Calculated properties

- tetragonal Co2NiAg intermetallic (P4/mmm, #123), Al(Ni) defect, substituted fraction x = 1/8: PET-OMat-S (machine-learned potential) substitution energy -0.98 eV
- cubic Fe3Ir intermetallic (Fm-3m, #225), Mn(Fe) defect (next to 8 Fe), substituted fraction x = 1/24: r2SCAN meta-GGA substitution energy 0.29 eV
- monoclinic tantalum niobium nitride (TaNb2N3) (P2_1/m, #11), C(N) defect (next to 2 Nb and 4 Ta), substituted fraction x = 1/12: PET-OMat-S (machine-learned potential) substitution energy 0.96 eV
- HfZrSeTe3 (Cm), As substituting for Te (site 2 of 3), 1 in 18: r2SCAN+D3(BJ) substitution energy 0.82 eV
- tetragonal ordered MgSn0.5Si0.5P2 (I-4, #82), Ga(Sn) defect, substituted fraction x = 1/8: MS1 (remark: doubtful: it includes the strain energy of another functional's geometry) substitution energy 0.68 eV
- trigonal ordered Ba1.5Ca0.5GeO4 (P-3m1, #164), Se(O) defect (2-fold site), substituted fraction x = 1/16: r2SCAN meta-GGA (remark: doubtful: two programs disagree under PBEsol) substitution energy 2.99 eV
- monoclinic niobium selenide (NbSe2) (Cm, #8), Sb(Se) defect (site 2 of 2), substituted fraction x = 1/24: HSE06+D3(BJ) substitution energy 1.34 eV
- orthorhombic calcium magnesium manganese selenide (CaMg2MnSe4) (Fmmm, #69), P(Se) defect (next to 1 Ca, 4 Mg and 1 Mn), substituted fraction x = 1/16: HSE06 hybrid DFT (remark: doubtful: it includes the strain energy of another functional's geometry) substitution energy 2.51 eV
- triclinic ordered Cd0.6Hg0.4S0.2Te0.8 (P1, #1), Al(Cd) defect (next to 4 Te), substituted fraction x = 1/9: r2SCAN meta-GGA (remark: doubtful) substitution energy 0.55 eV
- Cd5Zn3S8 (P3m1), In substituting for Cd (site 2 of 5), 1 in 15: r2SCAN+D3(BJ)+SOC substitution energy 1.12 eV
- γ-Ti3O5, Si(Ti) defect (site 1 of 2), substituted fraction x = 1/12: r2SCAN meta-GGA substitution energy 2.39 eV
- Cd3Zn3Se5Te (P3m1), I substituting for Se (site 2 of 5), 1 in 15: MACE-MPA-0+D3(BJ) (machine-learned potential) substitution energy 0.37 eV
- Pb5Sn2S5Se2 (Cm), Al substituting for Pb (site 1 of 5), 1 in 15: DFT-LDA (remark: doubtful: it includes the strain energy of another functional's geometry) substitution energy -0.11 eV
- Li7AuN2 (Cmmm), O substituting for N, 1 in 12: r2SCAN meta-GGA substitution energy -4.30 eV
- Ti3Pd4Ag (Pmma), Li substituting for Pd (site 2 of 2), 1 in 16: GGA-PBEsol substitution energy 1.24 eV
- Zr2V3Ir (R-3m), Mn substituting for V, 1 in 12: HSE06 hybrid DFT substitution energy 2.09 eV